First-principles data

| compound | case | method | remark | solution energy (taking up rutile GeO2 and giving off monoclinic ZrO2) [eV per Ge] |
|---|---|---|---|---|
| free-standing ZrO₂ slab (parent phase: antipolar orthorhombic Pbca, orientation: (001), cation layers: 6) | indexed on a 10.1 × 5.3 × 5.1 Å cell, bare, doped with 1 Ge for Zr per 53 Å² cell, dopants in the second cation layer | one-shot HSE06 on r²SCAN+rVV10 orbitals and geometries | not checked against measurements | 0.220 |